DFT results

With HSE, we obtain for monoclinic wolframite-type CuWO4 (space group P2/c) (remark: not the ground state; doubtful) a calculated largest energy gap near the Fermi level of 3.069 eV. As measured, CuWO4 (phase not stated) has a band gap of 2.3 eV (approximate, n-type).
With r2SCAN0, we obtain for the Sb_Sn defect in SnZn₂Se₄ (space group No. 121) (site fraction 1/5) (remark: doubtful) a calculated largest energy gap near the Fermi level of 1.483 eV.
With LDA, we obtain for the NiRu₄(001) surface (space group No. 71) (film thickness 13.1 Å) a DOS within ~0.2 eV of E_F of 1.138 states/eV per atom.
Calculations on the Zn_Ga defect (site 3 of 4) in Ga₄InP₄As (space group No. 8) (site fraction 1/12) with HSE (remark: doubtful: it includes the strain energy of another functional's geometry) yield a substitution energy of 1.28 eV.
Calculations on SrSnS2 (space group P21/m) with HSE yield a mean atomic volume of 26.6 Å³ per atom.
Calculations on InNi₂Y (space group No. 166) with r²SCAN yield a formation energy of -0.39 eV per atom.
Calculations on the ZnNi₄Sc₅(101) surface (space group No. 123) (film thickness 12.4 Å) with LDA (remark: doubtful: it includes the strain energy of another functional's geometry) yield a surface formation energy of 2.01 J m⁻².
With GGA-PBEsol, we obtain for SrAs₂Se₃S (space group No. 1) a bulk modulus B of 22 GPa.
Calculations on the In_Ir defect in IrTi₃O (space group No. 140) (site fraction 1/8) with r²SCAN yield a DOS within ~0.4 eV of E_F of 0.803 states/eV per atom.
Calculations on PdRaO₃ (space group No. 186) with HSE yield a calculated largest energy gap near the Fermi level of 3.170 eV and a calculated occupied-unoccupied gap of 3.170 eV.
Calculations on the V_P⁰ defect in Pt₄CaP₂ (space group No. 136) (28-atom simulation cell, with respect to the elemental phases) with r²SCAN yield an E_f of 1.64 eV.
Calculations on the AlPt₃Mg₂(010) surface (space group No. 65) (film thickness 18.5 Å) with r²SCAN yield a surface formation energy of 1.72 J m⁻².
With PBEsol+D3, we obtain for Mg2Cd5HgS8 (space group Fmm2) a calculated energy band gap of 1.32 eV.
Calculations on the InAgS₂(100) surface (space group No. 31) (film thickness 4.1 Å) with HSE (remark: doubtful: it includes the strain energy of another functional's geometry) yield a surface formation energy of 0.23 J m⁻².
With r²SCAN, we obtain for Mo₃Ta₃C₄ (space group No. 99) a DOS within ~0.2 eV of E_F of 0.496 states/eV per atom.
Calculations on LaCrCl3F3 (space group Fmm2) with r²SCAN (remark: doubtful) yield a hole effective mass (harmonic mean over directions) of 3.172 m₀.
Calculations on the V_Al⁰ defect in Al₂BaO₄ (space group No. 40) (42-site supercell) with r²SCAN yield a mean outward NN displacement Δr around the defect of 0.172 Å and a largest displacement of a host atom of 1.129 Å.
Calculations on NiInGe (space group No. 216) with PET-OMat-S (machine-learned potential) (remark: without LO-TO splitting) yield a top zone-centre optical mode of 182 cm-1.
With HSE, we obtain for the Al₂AgPtTi₂(11-20) surface (space group No. 187) (film thickness 6.6 Å) an E_vac − E_F of 4.79 eV.
With PBEsol+DMFT, we obtain for In₃Ni₇ (space group No. 12) a maximum long-time d-shell magnetic moment in the paramagnetic phase of 0.200 μ_B, a largest instantaneous d-electron local moment of 1.002 μ_B and a quasiparticle mass enhancement of 1.671.
Calculations on the (110) surface of MgScAu2 (space group Fm-3m) (14.0 Å film) with r²SCAN yield a surface formation energy of 1.14 J m⁻².
With PBEsol+DMFT, we obtain for the Ti_Au⁰ defect in AuFe₄Ti (space group No. 216) (24-site supercell) a maximum long-time d-shell magnetic moment in the paramagnetic phase of 1.252 μ_B and a largest instantaneous d-electron local moment of 2.103 μ_B.
Calculations on Al₂Ga₂P₃Sb (space group No. 38) with mTASK yield a calculated largest energy gap near the Fermi level of 1.007 eV and a calculated occupied-unoccupied gap of 1.007 eV.
With HISS, we obtain for AgH3NBr (space group P21/m) a calculated lowest direct band-gap energy E_dir of 4.465 eV.